Simulation summary

Within GGA-PBEsol, cubic LiLaHfTiO6 (F-43m) is found to have a formation energy of -3.15 eV per atom.
In3P2As (P3m1) was studied in GGA-PBE, where its formation energy equals -0.23 eV per atom.
ScAlO3 (Cm) was studied in GGA-PBEsol, where its formation energy equals -3.22 eV per atom.
Au3Ag2In2Sb3 (Pm) was studied in r²SCAN, where its formation energy equals 0.02 eV per atom.